Simulation summary

When the (100) surface of tetragonal Fe7Si in #139 (3.9 Å thick) is calculated with hybrid DFT (HSE06), the net spin moment is 2.5 Bohr magnetons per atom. We ran hybrid DFT (HSE06) on the (110) surface of Mg2Sc2MnS6 in C2/m (15.7 Å film) and found that its net spin moment is 0.5 Bohr magnetons per atom. We ran DFT (PBEsol) on trigonal UCu2P2 in #164 (remark: doubtful) and found that its net spin moment is 0.4 Bohr magnetons per atom. When a slab model of the (110) surface of EuIn4 (roughly 9 Å in thickness, outermost In sites occupied by Sn) is calculated with DFT (PBEsol), the net spin moment is 1.4 Bohr magnetons per atom. We ran N12 on the (110) surface of tetragonal WMo2Co2 in #107 (10.9 Å thick) and found that its net spin moment is 0.2 Bohr magnetons per atom. We ran r²SCAN+rVV10 on the (110) surface of cubic Mn3Co in #225 (6.0 Å thick) and found that its net spin moment is 3.3 Bohr magnetons per atom. We ran DFT (r2SCAN) on the (110) surface of B2 ZrCo in Pm-3m (13.3 Å film) (remark: not the ground state) and found that its net spin moment is 0.3 Bohr magnetons per atom. We ran TM on orthorhombic Cs2CuMnI5Cl in #42 and found that its net spin moment is 0.4 Bohr magnetons per atom.